Crystal	Space group	Method	Effective mass of holes in the c direction [m0]	Effective mass of holes in the b direction [m0]
MnHCO$_3$	#14	r²SCAN+U+rVV10	17	37